Computed values

r2SCAN+rVV10 run on hydroxylated monoclinic-phase HfO2(-111) at 2.3 terminal plus 2.3 bridging OH per nm², reaction O-H* + BH3 → O-BH2* + H2 (first ligand exchange), in-plane supercell area of 1.31 nm² (remark: other bonds change too) finished: d(B–O) of the new bond in the product = 1.44 angstrom
r2SCAN+rVV10 run on α-Al2O3(0001) hydroxylated to 15.3 bridging OH/nm², reaction O-H* + BF3 → O-BF2* + HF (first ligand exchange), in-plane supercell area of 1.37 nm² finished: d(B–O) of the new bond in the product = 1.33 angstrom